Calculated properties

With r2SCAN+D3(BJ), we obtain for Au2Nb3 (I4/mmm, no. 139) (+3% axial strain in the [100] direction) a calculated VBM–CBM gap of 0.0 eV.
Calculations on ordered SrRu2GeAs0.5P0.5 (Amm2, no. 38) with hybrid DFT (HSE06) yield a calculated VBM–CBM gap of 0.0 eV.
Calculations on Ga2In3N4As (R3m, no. 160) (+2.25% axial strain in the [0001] direction) with DFT (r2SCAN) yield a calculated VBM–CBM gap of 0.0 eV.
Calculations on La3CAs (Pm-3m, no. 221) with DFT (LDA) yield a calculated VBM–CBM gap of 0.0 eV.
Calculations on MgCs2I3Cl (Immm, no. 71) with hybrid DFT (HSE06) yield a calculated VBM–CBM gap of 4.1 eV.
With DFT (r2SCAN), we obtain for ordered CuAlSe0.5S0.5Te (C2, no. 5) (+1.5% axial strain in the [010] direction) a calculated VBM–CBM gap of 1.2 eV.
With MN15-L, we obtain for ordered Mg0.75Zn0.25Se (P-43m, no. 215) (10 GPa) a calculated VBM–CBM gap of 3.3 eV.
With hybrid DFT (HSE06), we obtain for arsenic monoselenide (R-3m, no. 166) a calculated VBM–CBM gap of 0.0 eV. In experiments on AsSe (amorphous), the optical gap is 1.55 eV (298 K, glass; edge at 15% transmission, 0.178 cm thick (absorption about 8 cm-1), optical transmission).
With hybrid DFT (HSE06), we obtain for Ga2AlNAs2 (Imm2, no. 44) a calculated VBM–CBM gap of 0.3 eV.
With r2SCAN+rVV10, we obtain for lead dioxide (Pnma, no. 62) a calculated VBM–CBM gap of 0.0 eV. When PbO2 (β, P42/mnm) is measured, the optical gap is 1.7 eV.
With hybrid DFT (HSE06), we obtain for Lu3N2 (R-3m, no. 166) a calculated VBM–CBM gap of 0.0 eV.
With DFT (LDA), we obtain for Al3AsTe2 (C2/m, no. 12) a calculated VBM–CBM gap of 0.0 eV.
Calculations on ordered Hf0.25Ti0.75O2 (Pm, no. 6) with hybrid DFT (HSE06) yield a calculated VBM–CBM gap of 4.6 eV.
Calculations on Nb6As5P (P-62m, no. 189) (at the lattice parameters of Mo6As5P) with WC yield a calculated VBM–CBM gap of 0.0 eV.
With vdW-DF-cx, we obtain for cubic indium phosphide (F-43m, no. 216) (under +3.6% shear between [001] and [110]) a calculated VBM–CBM gap of 0.4 eV. When unstrained InP (cubic (-43m), F-43m) is measured, the band gap is 1.35 eV.
Calculations on V2ScYO8 (I-4, no. 82) with DFT (LDA) yield a calculated VBM–CBM gap of 2.5 eV.
Calculations on HfAuLi2 (F-43m) with DFT (r2SCAN) yield a calculated VBM–CBM gap of 0.0 eV.
Calculations on Ru2LaSi2N (I4/mmm, no. 139) (uniaxial ε_[110] = +3%, ε⊥ = 0) with hybrid DFT (HSE06) yield a calculated VBM–CBM gap of 0.0 eV.
Calculations on RbN3 (P4/mmm) (on the lattice of CsN3) with hybrid DFT (HSE06) yield a calculated VBM–CBM gap of 4.8 eV.
With GW (G0W0 from HSE06), we obtain for InCsSe2 (C2/c, no. 15) a calculated VBM–CBM gap of 3.7 eV. When InCsSe2 (phase not stated) is measured, the band gap is 2.81 eV.
With hybrid DFT (HSE06), we obtain for TiWNbO9 (P3m1, no. 156) (remark: doubtful) a calculated VBM–CBM gap of 1.4 eV.
Calculations on AlInBP3 (Cm, no. 8) (-1.2% axial strain in the [010] direction) with hybrid DFT (HSE06) yield a calculated VBM–CBM gap of 1.2 eV.
With vdW-DF-C09, we obtain for TiZrGe (I4/mmm) (on the lattice of TiVGe) a calculated VBM–CBM gap of 0.0 eV.
Calculations on Zn5Cu3 (Cmmm, no. 65) (at the lattice parameters of Pt3Zn5) with hybrid DFT (HSE06) yield a calculated VBM–CBM gap of 0.0 eV.
With hybrid DFT (HSE06), we obtain for Ir2ZrCa (P4/mmm, no. 123) ((001) plane strained biaxially by -4.5%) a calculated VBM–CBM gap of 0.0 eV.
With hybrid DFT (HSE06), we obtain for CoIr2Ba (R3m, no. 160) a calculated VBM–CBM gap of 0.0 eV.
Calculations on WC-type zirconium monotelluride ((10-10) plane strained biaxially by +2.4%) with rSCAN yield a calculated VBM–CBM gap of 0.0 eV.
Calculations on CuNiTiSi2 (I-4m2, no. 119) (at the lattice parameters of ZrNiCuSi2) with AM05 yield a calculated VBM–CBM gap of 0.0 eV.
With rVV10, we obtain for NbWS2Se2 (P3m1, no. 156) a calculated VBM–CBM gap of 0.0 eV.
With DFT-PBEsol, we obtain for ordered ZnSn0.5Si0.5O3 (R3, no. 146) ((11-20) plane strained biaxially by +1.2%) a calculated VBM–CBM gap of 1.9 eV.
Calculations on Cu2SrO3 (Pmmn, no. 59) with hybrid DFT (HSE06) yield a calculated VBM–CBM gap of 0.0 eV.
Calculations on VZrSe2Te2 (P2/m, no. 10) with PBEsol+DMFT yield a calculated VBM–CBM gap of 0.0 eV.